Calculations on CaCuGa₄ (Cmcm, #63) with r²SCAN yield an interband ε2 (3 eV) of 13 and an interband ε2 (5 eV) of 5.0.
Calculations on Rh₂YZn (P4/mmm, #123) with r²SCAN yield an interband ε2 (3 eV) of 16 and an interband ε2 (5 eV) of 12.
Calculations on B₂NiRu₂ (P4/mbm, #127) with r²SCAN yield an interband ε2 (0.5 eV) of 72, an interband ε2 (0.75 eV) of 62, an interband ε2 (1 eV) of 50, an interband ε2 (1.25 eV) of 54, an interband ε2 (1.5 eV) of 52 and an interband ε2 (2 eV) of 34.
Calculations on Al₂LaY (Amm2, #38) with r²SCAN yield an interband ε2 (0.5 eV) of 37, an interband ε2 (0.75 eV) of 38, an interband ε2 (1 eV) of 31, an interband ε2 (1.25 eV) of 23, an interband ε2 (1.5 eV) of 19 and an interband ε2 (2 eV) of 16.
With r²SCAN, we obtain for CGe₃Y₅ (P6₃/mcm, #193) an interband ε2 (3 eV) of 12 and an interband ε2 (5 eV) of 10.
Calculations on PtB (P-1) with r²SCAN yield an interband ε2 (0.5 eV) of 2.0, an interband ε2 (0.75 eV) of 2.6, an interband ε2 (1 eV) of 3.0, an interband ε2 (1.25 eV) of 4.3, an interband ε2 (1.5 eV) of 5.6 and an interband ε2 (2 eV) of 17.
Calculations on NdIr2Si2 (I4/mmm) with r²SCAN yield an interband ε2 (0.5 eV) of 25, an interband ε2 (0.75 eV) of 26, an interband ε2 (1 eV) of 27, an interband ε2 (1.25 eV) of 23, an interband ε2 (1.5 eV) of 16 and an interband ε2 (2 eV) of 15.
Calculations on MnSc₂Zn₃ (P6₃/mmc, #194) with r²SCAN yield an interband ε2 (3 eV) of 8.7 and an interband ε2 (5 eV) of 8.9.
With r²SCAN, we obtain for IrOSc₃ (R-3c, #167) an interband ε2 (3 eV) of 10 and an interband ε2 (5 eV) of 8.8.
Calculations on Ta6RuGa (Pm-3) with r²SCAN yield an interband ε2 (0.5 eV) of 81, an interband ε2 (0.75 eV) of 59, an interband ε2 (1 eV) of 47, an interband ε2 (1.25 eV) of 47, an interband ε2 (1.5 eV) of 50 and an interband ε2 (2 eV) of 39.
Calculations on CoFeSi (P-62m, #189) with r²SCAN yield an interband ε2 (0.5 eV) of 30, an interband ε2 (0.75 eV) of 34, an interband ε2 (1 eV) of 45, an interband ε2 (1.25 eV) of 47, an interband ε2 (1.5 eV) of 34 and an interband ε2 (2 eV) of 22.
Calculations on Ca4Ag2ZnGa (R-3m) with r²SCAN yield an interband ε2 (0.5 eV) of 124, an interband ε2 (0.75 eV) of 26, an interband ε2 (1 eV) of 9.3, an interband ε2 (1.25 eV) of 5.4, an interband ε2 (1.5 eV) of 4.1 and an interband ε2 (2 eV) of 3.6.
Calculations on AuCdLa (P-62m, #189) with r²SCAN yield an interband ε2 (0.5 eV) of 67, an interband ε2 (0.75 eV) of 41, an interband ε2 (1 eV) of 25, an interband ε2 (1.25 eV) of 21, an interband ε2 (1.5 eV) of 27 and an interband ε2 (2 eV) of 17.
With r²SCAN, we obtain for CaMgRh (Imma, #74) an interband ε2 (3 eV) of 8.4 and an interband ε2 (5 eV) of 4.0.
With r²SCAN, we obtain for VWB2 (Amm2) an interband ε2 (3 eV) of 13 and an interband ε2 (5 eV) of 12.
Calculations on B₂MoTi₂ (P4/mbm, #127) with r²SCAN yield an interband ε2 (3 eV) of 17 and an interband ε2 (5 eV) of 12.
Calculations on Ba₂IrPdZn₆ (Fm-3m, #225) with r²SCAN yield an interband ε2 (0.5 eV) of 5.3, an interband ε2 (0.75 eV) of 15, an interband ε2 (1 eV) of 12, an interband ε2 (1.25 eV) of 4.3, an interband ε2 (1.5 eV) of 3.7 and an interband ε2 (2 eV) of 9.7.
With r²SCAN, we obtain for Ge₂Rh (I4/mcm, #140) an interband ε2 (3 eV) of 16 and an interband ε2 (5 eV) of 15.
With r²SCAN, we obtain for Nb₇S₈ (P3m1, #156) an interband ε2 (0.5 eV) of 70, an interband ε2 (0.75 eV) of 46, an interband ε2 (1 eV) of 26, an interband ε2 (1.25 eV) of 18, an interband ε2 (1.5 eV) of 19 and an interband ε2 (2 eV) of 17.
With r²SCAN, we obtain for LaMg₂Si₂ (I4/mmm, #139) an interband ε2 (0.5 eV) of 25, an interband ε2 (0.75 eV) of 25, an interband ε2 (1 eV) of 18, an interband ε2 (1.25 eV) of 12, an interband ε2 (1.5 eV) of 13 and an interband ε2 (2 eV) of 17.
Calculations on AuCoNbZn (P4mm, #99) with r²SCAN yield an interband ε2 (0.5 eV) of 50, an interband ε2 (0.75 eV) of 38, an interband ε2 (1 eV) of 43, an interband ε2 (1.25 eV) of 35, an interband ε2 (1.5 eV) of 26 and an interband ε2 (2 eV) of 20.
Calculations on Mn₄Nb₃Ta (P4/mmm, #123) with r²SCAN yield an interband ε2 (3 eV) of 29 and an interband ε2 (5 eV) of 19.
Calculations on CuRu₂Y₄Zn (R-3m, #166) with r²SCAN yield an interband ε2 (3 eV) of 9.0 and an interband ε2 (5 eV) of 11.
Calculations on Y4NbN5 (I4) with r²SCAN yield an interband ε2 (3 eV) of 3.3 and an interband ε2 (5 eV) of 5.0.
Calculations on Ba2CeFeO6 (Fm-3m) with r²SCAN+U yield an interband ε2 (0.5 eV) of 8.0, an interband ε2 (0.75 eV) of 1.6, an interband ε2 (1 eV) of 0.94, an interband ε2 (1.25 eV) of 1.1, an interband ε2 (1.5 eV) of 0.69 and an interband ε2 (2 eV) of 0.54.
With r²SCAN, we obtain for HfCu5Al7 (Imm2) an interband ε2 (3 eV) of 20 and an interband ε2 (5 eV) of 7.7.
With r²SCAN, we obtain for ScCu8In3 (R3m) an interband ε2 (0.5 eV) of 84, an interband ε2 (0.75 eV) of 61, an interband ε2 (1 eV) of 71, an interband ε2 (1.25 eV) of 60, an interband ε2 (1.5 eV) of 44 and an interband ε2 (2 eV) of 24.
With r²SCAN, we obtain for TaNi5Cu2 (I4/mmm) an interband ε2 (3 eV) of 15 and an interband ε2 (5 eV) of 8.1.
Calculations on GeHf₂SiV₂ (P4mm, #99) with r²SCAN yield an interband ε2 (0.5 eV) of 47, an interband ε2 (0.75 eV) of 33, an interband ε2 (1 eV) of 30, an interband ε2 (1.25 eV) of 31, an interband ε2 (1.5 eV) of 29 and an interband ε2 (2 eV) of 23.
With r²SCAN, we obtain for Ag₁₀LaSr (Pmmm, #47) an interband ε2 (3 eV) of 3.4 and an interband ε2 (5 eV) of 5.1.
Calculations on Zr3CoAu (C2/m) with r²SCAN yield an interband ε2 (0.5 eV) of 81, an interband ε2 (0.75 eV) of 61, an interband ε2 (1 eV) of 46, an interband ε2 (1.25 eV) of 39, an interband ε2 (1.5 eV) of 36 and an interband ε2 (2 eV) of 25.
With r²SCAN, we obtain for Ni₂PtY₂ (Immm, #71) an interband ε2 (0.5 eV) of 50, an interband ε2 (0.75 eV) of 35, an interband ε2 (1 eV) of 26, an interband ε2 (1.25 eV) of 26, an interband ε2 (1.5 eV) of 24 and an interband ε2 (2 eV) of 21.